With PET-MAD-S 1.6 (machine-learned potential), we obtain for HgSiCl6 (R-3) (remark: without LO-TO splitting) a top optical phonon of 358 cm⁻¹.
Calculations on CdMg2Zn2SeTe4 (Cm) with PET-OMat-S+D3(BJ) (machine-learned potential) (remark: without LO-TO splitting) yield a top optical phonon of 302 cm⁻¹.
With rVV10, we obtain for CBr$_{4}$N$_{2}$S$_{3}$ (Pna2$_{1}$) (remark: without LO-TO splitting) a top optical phonon of 1292 cm⁻¹.
Calculations on HfPdNiGa (F$\bar{4}$3m) with hybrid DFT (HSE06) (remark: without LO-TO splitting) yield a top optical phonon of 164 cm⁻¹.
Calculations on PbHg$_{3}$TeSe$_{3}$ (Cm) with PET-OMat-S+D3(BJ) (machine-learned potential) (remark: without LO-TO splitting) yield a top optical phonon of 172 cm⁻¹.
With hybrid DFT (HSE06), we obtain for Hg2PoTe (P4/mmm) (+3% uniaxial strain along [110], other dimensions held) (remark: without LO-TO splitting) a top optical phonon of 98 cm⁻¹.
Calculations on C34H28N4 (C2/m) (at 1.5 GPa) with r2SCAN+D3(BJ) (remark: without LO-TO splitting) yield a top optical phonon of 3249 cm⁻¹.
With MACE-MPA-0 (machine-learned potential), we obtain for Sc$_{3}$Ir$_{2}$Mg$_{3}$ (P$\bar{6}$2m) (remark: without LO-TO splitting) a top optical phonon of 275 cm⁻¹.
Calculations on HfIr$_{2}$Cu (P4/mmm) with PET-MAD-S 1.6 (machine-learned potential) (remark: without LO-TO splitting) yield a top optical phonon of 191 cm⁻¹.
Calculations on CaAu4Hg2 (I4/mmm) with PET-OMAD-S (machine-learned potential) (remark: without LO-TO splitting) yield a top optical phonon of 179 cm⁻¹.
Calculations on LaGa$_{2}$ (P6/mmm) with HISS (remark: without LO-TO splitting) yield a top optical phonon of 256 cm⁻¹.
With MACE-MPA-0 (machine-learned potential), we obtain for TlPtF3 (Pm-3m) (remark: without LO-TO splitting) a top optical phonon of 428 cm⁻¹.